{"formula": "monoanion [MoOF(OH)3]⁻ in water solution", "case": "distorted square pyramidal, doublet", "xc": "B3LYP-D4/C-PCM with no outer waters", "highest harmonic vibrational frequency [cm-1]": 3764}
{"formula": "amorphous SiO2 with 4.1 OH per 100 Å² of surface", "case": "tricarbonyl(cycloheptatriene)molybdenum adsorbed on a full inhibitor layer of acetic acid (bound by AcOH + OH* → C2H3O2* + H2O; 3.4 per nm²), surface cell area 1.45 nm²", "xc": "optB88-vdW//r2SCAN+rVV10", "remark": "not checked against measurements; one patch of a glass that a learned potential made; the slab has a lower form", "E_ads of the molecule (negative = bound) [eV]": -0.95}
{"formula": "c-indium(III) oxide", "case": "In-site vacancy neighboring a H interstitial, charge -1, spin 1/2, on the In site with 6 O at a mean 2.19 Å, about C1 symmetry, nucleus: In with 6 O at 2.13 to 2.25 Å, 2.25 Å from the atom with the most spin", "xc": "DD-PBE0 on HSE06 geometries", "remark": "this charge is never the stable one; the isotropic part lacks core polarization", "indium-115 isotropic HFC constant [MHz]": -65.8, "axial hyperfine parameter b for indium-115 (with A∥ = a + 2b) [MHz]": -2.39}
{"formula": "metal–ferroelectric–metal stack (P4mm PbTiO3 (001) film, TiN (001) electrodes, short-circuited)", "case": "17 cation planes thick, ending in PbO, rock-salt TiN strained to fit the film, abrupt single-domain model", "xc": "r2SCAN+rVV10", "remark": "this method missed its lab check; the electrode is strained by up to 8.1%; carriers spilled into the film in r2SCAN+rVV10, so barriers and fields reflect a pinned band edge, not the interface; includes any change in the interface's bonding", "ΔΦ_B for electrons (P away from electrode − P toward electrode) [eV]": -0.06, "change in electron barrier height on polarisation reversal (away from the electrode minus towards it, rescaled to a thick film) [eV]": -0.06, "effective screening length λ [Å]": -0.003}
{"formula": "gaseous InBr3(SMe2)⁻", "case": "doublet, anion of: tribromo(dimethyl sulfide)indium", "xc": "ωB97X-D3(BJ)", "zero-point energy E_ZP [eV]": 2.175}
{"formula": "monoanion [Fe(OH)3(H2O)]⁻ in water solution", "case": "distorted tetrahedral, quintet", "xc": "ωB97M-V/SMD//B3LYP-D4 with no outer waters", "energy of the highest occupied molecular orbital [eV]": -7.479, "LUMO eigenvalue (state may have diffuse character) [eV]": 0.735, "ΔG_solv (implicit solvent) [kJ mol⁻¹]": -354.0, "electric dipole moment μ (centre-of-mass origin) [D]": 7.06}
{"formula": "beta-silicon nitride", "case": "C replacing N neighboring P replacing Si, charge +1, spin 1/2, on the N site with 3 Si at a mean 1.73 Å, about Cs symmetry, nucleus: N with 3 Si at 1.73 to 1.75 Å, 2.82 Å from the atom with the most spin, mean of 2 alike", "xc": "hybrid DFT (HSE06)", "l = 1 component of the spin population in the atom's PAW sphere [electrons]": 0.050}
{"formula": "low-density a-InGaZnO4 (ρ = 4.75 g/cm³)", "case": "O atom (bonded to 2 In and 2 Zn; 3.82 Å from the defect) at an O vacancy holding two H (charge +2; as one H on metal and a hydroxyl; the missing O was bonded to 1 In, 1 Ga and 1 Zn; nearest metals Ga at 1.8 Å, In at 2.1 Å, Zn at 2.6 Å, Ga at 3.1 Å and Zn at 3.8 Å)", "xc": "LAK on r2SCAN geometries", "remark": "such values missed their lab check; a learned potential made the glass", "NQCC C_Q for ¹⁷O [MHz]": -3.55}
{"formula": "gas-phase reaction GaCl2(NEt2) → GaCl2(NHEt) + C2H4", "xc": "r2SCAN-D4//PBE0-D3(BJ)", "remark": "not checked against measurements", "ΔH_rxn at 298 K [kJ mol⁻¹]": 80.4}
{"formula": "pristine TiN(100)", "case": "reaction Mo(PhEt)2 → Mo(PhEt)* + PhEt* (Mo(PhEt)2 = bis(ethylbenzene)molybdenum) at a full inhibitor layer of pyridine (bound by pyridine → C5H4N* + ½ H2; 4.5 per nm²), less one molecule per cell,, surface cell area 1.78 nm²", "xc": "r2SCAN+rVV10", "remark": "not checked against measurements; a structure isn't fully relaxed; from a constrained structure, not a true saddle", "apparent activation energy relative to the separated reactants [eV]": 4.61, "ΔE_TS, inhibited minus uninhibited surface, each at its best site [eV]": 4.64}
{"formula": "O in the symmetric tilt Σ3(111)/[1-10] GB of fcc Ir", "case": "ground-state solute position, one solute per 0.77 nm² of boundary", "xc": "DFT (r2SCAN)", "d_min(O-Ir) at the O solute [Å]": 1.98, "Bader charge of the oxygen solute [e]": -0.85, "site volume of the O solute from Voronoi tessellation [Å3]": 13.5}
{"formula": "gas-phase reaction CaEt2 → CaHEt + C2H4", "xc": "PBE0-D3(BJ)", "magnitude of the imaginary frequency at the transition state [cm-1]": 447, "TS C-H bond distance (cleaving bond) [Å]": 1.973, "TS Ca-C bond distance (cleaving bond) [Å]": 2.593, "forming Ca-H bond length in the transition state [Å]": 2.065}
{"formula": "Mo (110), bare", "case": "reaction SiH3(NiPr2) → SiH2(NiPr2)* + H* (SiH3(NiPr2) = (diisopropylamino)silane) at a full inhibitor layer of (dimethylamino)trimethylsilane (bound by SiMe3(NMe2) → SiC5H14N* + ½ H2; 2.0 per nm²), less one molecule per cell,, 10 Pa gas pressure, 1.54 nm² cell", "xc": "transition-state theory on rev-vdW-DF2//r2SCAN+rVV10", "remark": "not checked against measurements; an upper limit; other bonds change too; with estimated vibrations", "log₁₀ of the net reaction rate per surface site (s⁻¹) at 150 °C, side reactions ignored": 4.3, "log₁₀ of the net reaction rate per surface site (s⁻¹) at 250 °C, side reactions ignored": 4.3, "log₁₀ of the net reaction rate per surface site (s⁻¹) at 350 °C, side reactions ignored": 4.3}
{"formula": "hydroxylated (0001) surface of α-Al2O3 with a bridging OH density of 15.3 nm⁻²", "case": "C atom (in C12H27HfO3; bonded to O and 3 C; one of 3 alike) of the adsorbed product of the step O-H* + Hf(OtBu)4 → O-Hf(OtBu)3* + tBuOH, adsorbate coverage of 0.73 per nm²", "xc": "HSE06 ΔSCF on r2SCAN+rVV10 geometries", "remark": "not checked against measurements; the product may have lower forms", "core-level C 1s binding-energy shift (relative to C bonded to O and 3 C in gaseous Hf(OtBu)4) [eV]": -1.29}
{"formula": "Pt2Al3", "sg": "P-3m1", "case": "Al-site vacancy, Al 1a site", "xc": "PBEsol + dilute-defect thermodynamics", "remark": "not checked against measurements", "low-T effective defect formation energy, E_f^eff, for the on-stoichiometry crystal [eV]": 1.86}
{"formula": "dissociation of adsorbed AlClF into adsorbed AlCl and F on the Al/Ir-terminated IrAl(110) surface", "xc": "harmonic transition-state theory on optB88-vdW//rev-vdW-DF2", "remark": "the same calculation in rev-vdW-DF2 missed its lab check on barriers", "log10(k_1/s⁻¹), forward step, T = 200 °C": 2.0, "log10(k_1/s⁻¹), forward step, T = 300 °C": 3.9, "log10(k_1/s⁻¹), forward step, T = 400 °C": 5.2, "log10 of the site-normalized backward rate constant in s⁻¹ at unit coverages, 300 °C": 10.3}
{"formula": "Gd,Sc-codoped polar orthorhombic (Pca2_1) Hf0.5Zr0.5O2 with Gd on 3.12% and Sc on 3.12% of the cation sites and compensating vacancies on 1.56% of the O sites", "case": "fully relaxed, single Hf15Zr15GdScO63 SQS", "xc": "DFT (PBEsol)", "one third of the trace of the static dielectric tensor at fixed strain": 24.8, "static dielectric constant along the long a axis at fixed strain": 21.4, "static dielectric constant along b at fixed strain": 26.3, "static relative permittivity ε_r along the polar c-axis at constant strain": 26.6}
{"formula": "a-HfO2/a-SiO2 MIM structure (TiN(001) electrodes, added O dose of 1.7 × 10¹⁴ atoms/cm²)", "case": "N atom (bonded to 6 Ti at 2.00 to 2.21 Å; bonded to the added Ti; in the electrode's outer plane against the amorphous HfO2) at Ti on Hf's site (2.1 Å into the amorphous HfO2 from the electrode's outer plane) in a stack", "xc": "LAK ΔSCF on r2SCAN geometries", "remark": "atoms' shifts narrowly missed their lab check; one small model of the interface; includes a wider rearrangement of the stack", "N 1s binding energy relative to the Fermi level, calibrated to one measured line [eV]": 397.28, "N 1s XPS peak shift on the binding-energy scale, measured from the mean position inside the defect-free electrode [eV]": 0.16}
{"formula": "initially clean AlN(10-10) after adsorption of 4.3 H atoms per nm²", "case": "removal of one surface atom as NH3(g), 0.93 nm² supercell", "xc": "RPBE//r2SCAN+rVV10", "remark": "not checked against measurements; an upper bound", "E_rem, lowest value among the sites found, any ligands sourced from the surface [eV]": 4.86}
{"formula": "the gas-phase dissociation tBu-dad → (CH3)3CNCH + (CH3)3CNCH", "case": "parent molecule: 1,4-di-tert-butyl-1,4-diazabutadiene", "xc": "PBE0-D3(BJ)//ωB97X-D3(BJ)", "remark": "not checked against measurements", "bond dissociation energy at 0 K [eV]": 3.77}
{"formula": "reaction Al(O2CH)2(g) + e⁻ → Al(O2CH)⁺(g) + O2CH⁻(g) + e⁻", "xc": "PBE0-D3(BJ)//ωB97X-D3(BJ)", "remark": "not checked against measurements", "minimum energy thermochemically required for the reaction at 0 K [eV]": 8.68}
{"formula": "the 180° domain wall on (21-30) in wurtzite CuI", "case": "an IDB* with a kink every 2½ cells, whose step moves those kinks, at +3% biaxial strain across the polar axis", "xc": "DFT (r2SCAN)", "remark": "not checked against measurements", "E_DW [mJ/m²]": 43.5, "domain-wall motion barrier per unit wall area [mJ/m²]": 32.2, "ΔP across the domain wall [μC cm⁻²]": 48.7}
{"formula": "N vacancy near the Si3N4/polar-GaN interfaces", "case": "5.1 Å into amorphous Si3N4 from interface 1 (Ga face, (0001), of GaN), site bonded to 3 Si", "xc": "DFT (r2SCAN)", "remark": "one site in one model; includes a wider rearrangement of the stack; the same calculation in HSE06 missed its lab check", "spacing of the (q/q−1) and (q+1/q) charge transition levels, U_eff = ε(q/q−1) − ε(q+1/q), at q = 0 [eV]": 0.45}
{"formula": "cubic yttria", "case": "Cl replacing O, each chemical potential set to the energy per atom of the pure element", "xc": "rev-vdW-DF2 with HSE06 band edges", "remark": "not checked against measurements", "formation energy for E_F in the middle of the band gap [eV]": 2.61, "energetically most favorable charge state, Fermi level halfway between VBM and CBM [e]": 1}
{"formula": "a-In–Ga–Zn–O with cation ratio In:Ga:Zn = 1:3:6", "case": "O atom (bonded to 4 Zn; 3.28 Å from the defect) at interstitial H (charge +1; as a hydroxyl; nearest metals Zn at 2.5 Å, Zn at 2.5 Å, In at 2.7 Å, Ga at 2.9 Å and Zn at 3.0 Å)", "xc": "DFT (r2SCAN)", "remark": "such values missed their lab check; a learned potential made the glass; the structure isn't a minimum in HSE06", "NQCC C_Q for ¹⁷O [MHz]": -2.44, "η_Q": 0.44}
{"formula": "solid Sc(iPr-guan)3", "case": "P-1 molecular crystal with 2 formula units in the primitive unit cell", "xc": "rev-vdW-DF2", "remark": "this method missed its lab check on differences between like compounds; melting and decomposition are ignored; this method overstates metal-organics' vapor pressures, on average over tenfold; this functional's sublimation energies depend on the pseudopotentials", "log₁₀(P_sat/Pa) at 25 °C": -8.0, "log₁₀(P_sat/Pa) at 175 °C": 0.6, "log₁₀(P_sat/Pa) at 225 °C": 2.2, "log₁₀(P_sat/Pa) at 275 °C": 3.6, "temperature giving 1 Torr saturation vapor pressure over the solid [K]": 494}
{"formula": "ion-pair production in the gas phase (e + ZrHCl3 → ZrCl3⁺ + H⁻ + e)", "xc": "CCSD(T)//ωB97X-D3(BJ)", "remark": "not checked against measurements", "minimum energy thermochemically required for the reaction at 0 K [eV]": 10.09}
{"formula": "1,3-dimethylimidazol-2-ylidene adsorbed on 4H-SiC(0001), with one OH on each top Si atom", "case": "coverage 1.02 per nm², reacted: C5H9N2 (with H from the surface, unbound)", "xc": "RPBE-D3//r2SCAN+rVV10", "remark": "not checked against measurements; an idealized termination; other products may be lower", "reactive chemisorption energy, gas-phase reference (negative = exothermic) [eV]": -0.91}
{"formula": "180° DW on (010) in o-ZrO2 (Pca21)", "case": "with the tetragonal pattern reversed and the polar layers shifted by half a cell, at +2% biaxial strain across the polar axis", "xc": "HSE06 on r2SCAN+rVV10 geometries", "remark": "not checked against measurements", "calculated band gap E_g (of a single domain, on the supercell's k-mesh) [eV]": 5.52, "calculated band gap E_g (with the walls, on the supercell's k-mesh) [eV]": 5.29, "VBM position relative to the single-domain VBM [eV]": 0.06, "conduction band offset relative to a single domain [eV]": -0.18}
{"formula": "amorphous Ga-Zn oxide (Ga:Zn = 1:5)", "case": "Zn atom (bonded to 4 O; 2.11 Å from the defect) at an O vacancy (charge +2; the missing O was bonded to 4 Zn; nearest metals Zn at 2.1 Å, Zn at 2.3 Å, Zn at 2.3 Å, Zn at 2.4 Å and Zn at 2.9 Å)", "xc": "DFT (r2SCAN)", "remark": "not checked against measurements; a learned potential made the glass; without the cell's charged background, about 0.2 eV higher per unit of positive charge; with the core hole its sign may differ", "initial-state Zn 1s core-level binding energy shift relative to the Zn average in the defect-free film [eV]": 0.80, "change in the atom's initial-state Zn 1s binding energy on introducing the defect [eV]": 0.53}
{"formula": "amorphous In-Zn-O with In:Zn = 2:1", "case": "In atom (neighbours O at 2.07, 2.10 and 2.14 Å; nearest metal Zn at 2.90 Å; 1.77 Å from the defect) with the most spin in its sphere at an O vacancy (charge +1; the missing O was bonded to 2 In and 2 Zn; nearest metals In at 1.8 Å, Zn at 2.3 Å, Zn at 2.6 Å, In at 2.6 Å and Zn at 3.3 Å)", "xc": "HSE06 on r2SCAN geometries", "remark": "a learned potential made the glass; it may ionize in a larger cell; this form is never the stable one in HSE06", "local s spin magnetization inside the PAW sphere [electrons]": 0.159, "p contribution to the atom's net spin in its projector augmented-wave (PAW) sphere [electrons]": 0.080, "d contribution to the atomic spin moment inside the PAW sphere [electrons]": 0.007}
{"formula": "the aqueous half-reaction [Ru(C2H7NO)(H2O)4]³⁺ + e⁻ ⇌ [Ru(C2H7NO)(H2O)4]²⁺", "case": "ligand, in any protonation state: ethanolamine", "xc": "ωB97M-V/SMD//B3LYP-D4 with 12 explicit outer waters", "remark": "the method's mean absolute error on like measurements is 0.19 V", "standard electrode potential relative to the standard hydrogen electrode (SHE) [V]": 0.20}